Computed values

WF6 on non-crystalline Si3N4 with surface densities of 4.3 NH2 and 4.3 NH per nm², coverage 0.86 per nm², intact by RPBE-D3//r2SCAN+rVV10 (remark: not checked against measurements; partly dissociated, with a bond stretched by over 18%; one small patch, and a learned potential made the glass; the surface is metastable, as it has a lower form) → E_ads (negative for stable adsorption) -0.73 eV